With DFT-PBEsol, we obtain for Cu₈AuAgHf₂ (P4̄m2) a mean atomic volume of 13 Å³/atom.
Calculations on Au₄Mn₃ (I4/mmm) with PET-OMat-S (machine-learned potential) (remark: not the ground state) yield a mean atomic volume of 17 Å³/atom.
Calculations on HgCaO₂ (P6₃/mmc) with hybrid DFT (HSE06) yield a mean atomic volume of 17 Å³/atom.
Calculations on BiBaSbB₂O₇ (R3) with DFT-PBEsol yield a mean atomic volume of 14 Å³/atom.